{"compound": "Mg5MnSb4", "space_group": "P3m1", "method": "r2SCAN+rVV10 and PBEsol+U", "wavenumber of the most intense infrared band [1/cm]": 128, "integrated molar absorption coefficient of the strongest IR band [km/mol]": 1378, "total integrated IR intensity [km/mol]": 4486, "largest ωLO among the polar modes [1/cm]": 261}
{"compound": "Li4(OH)3Br", "space_group": "P21/m", "method": "r²SCAN", "wavenumber of the most intense infrared band [1/cm]": 446, "integrated molar absorption coefficient of the strongest IR band [km/mol]": 734, "total integrated IR intensity [km/mol]": 3799, "largest ωLO among the polar modes [1/cm]": 3783}
{"compound": "monoclinic InTaO4", "method": "r²SCAN", "wavenumber of the most intense infrared band [1/cm]": 615, "integrated molar absorption coefficient of the strongest IR band [km/mol]": 1327, "total integrated IR intensity [km/mol]": 6489, "largest ωLO among the polar modes [1/cm]": 812}
{"compound": "Rb2CrCl5·H2O", "space_group": "Pnma", "method": "r2SCAN+U and HSE06", "wavenumber of the most intense infrared band [1/cm]": 3519, "integrated molar absorption coefficient of the strongest IR band [km/mol]": 2577, "total integrated IR intensity [km/mol]": 5465, "largest ωLO among the polar modes [1/cm]": 3546}
{"compound": "CdAlSbS", "space_group": "R3m", "method": "r2SCAN+rVV10 and r2SCAN", "wavenumber of the most intense infrared band [1/cm]": 413, "integrated molar absorption coefficient of the strongest IR band [km/mol]": 454, "total integrated IR intensity [km/mol]": 1303, "largest ωLO among the polar modes [1/cm]": 447}
{"compound": "La7Mo7O30", "space_group": "R-3", "method": "PBEsol+U", "wavenumber of the most intense infrared band [1/cm]": 590, "integrated molar absorption coefficient of the strongest IR band [km/mol]": 7355, "total integrated IR intensity [km/mol]": 56942, "largest ωLO among the polar modes [1/cm]": 854}
{"compound": "KP", "space_group": "P2_12_12_1", "method": "r2SCAN+rVV10 and r2SCAN", "wavenumber of the most intense infrared band [1/cm]": 161, "integrated molar absorption coefficient of the strongest IR band [km/mol]": 45.0, "total integrated IR intensity [km/mol]": 225, "largest ωLO among the polar modes [1/cm]": 374}
{"compound": "SrAgSbTe3", "space_group": "P2_1/m", "method": "r2SCAN+rVV10 and r2SCAN", "wavenumber of the most intense infrared band [1/cm]": 56, "integrated molar absorption coefficient of the strongest IR band [km/mol]": 712, "total integrated IR intensity [km/mol]": 2015, "largest ωLO among the polar modes [1/cm]": 162}